DFT results

hydrogen-terminated Si(110) surface, band of the bend of SiH bonded to Ge and two Si (4 modes per cell) at the reacting site before the step H* + H* → H2(g) (at two bonded surface atoms (Si-H and Ge-H)), slab model with a cell area of 1.3 nm²; r2SCAN+rVV10; intensity-weighted mean harmonic frequency 629 cm-1; harmonic vibrational frequency upon H-to-D isotopic substitution 474 cm-1
SiO2 (amorphous, surface OH: 4.1 nm⁻²), band of the O-H stretch of OH bonded to Si (one mode per cell) at the reacting site before the step O-H* + O-MoCl4* → (O)2MoCl3* + HCl (earlier: MoCl5 binds at O-H and loses Cl as HCl), slab model with a cell area of 1.5 nm²; r2SCAN+rVV10 (remark: such values missed their lab check in r2SCAN+rVV10; one small patch, and a learned potential made the glass); ν̃_harm 3809 cm-1; 0→1 transition wavenumber (Morse oscillator estimate) 3623 cm-1; harmonic vibrational frequency upon H-to-D isotopic substitution 2775 cm-1
monoclinic HfO2 [P21/c], Sr on Hf's site next to interstitial H, charge -1, C1 symmetry, local vibrational mode: the highest of 2, mainly a stretch of O-H; DFT (r2SCAN); ν_harm 3610 cm-1; harmonic vibrational frequency of the deuterated defect (H → D) 2624 cm-1; harmonic vibrational frequency with ¹⁸O substituted for ¹⁶O at an O site 0.97 Å from the defect H atom 3599 cm-1
β-phase Si3N4 (0001) surface with areal densities of 6.0 NH2/nm² and 6.0 NH/nm², band of the antisymmetric Mo-F stretch of F bonded to Mo (2 modes per cell) at the reacting site after the step N-MoF5* + N2H4 → N-MoF4(NHNH2)* + HF (earlier: MoF6 binds at N-H and loses F as HF; one surface proton had also moved), slab model with a cell area of 1.5 nm²; rev-vdW-DF2 (remark: such values missed their lab check in r2SCAN+rVV10; the product may have lower forms; less sure, as it couples to atoms that were held); intensity-weighted mean harmonic frequency 486 cm-1
4H-SiC, nitrogen-sulfur pair (NC–SC), 4H polytype, charge +1, Cs symmetry, local vibrational mode: the highest of 2, in a phonon gap; DFT (r2SCAN) (remark: its lab check passed, but had no case like this); ν_harm 714 cm-1; vibrational wavenumber in the harmonic approximation using a cell with 96 sites and a single k point 693 cm-1; harmonic frequency ω with nitrogen-15 substituted for the defect's nitrogen-14 atom 701 cm-1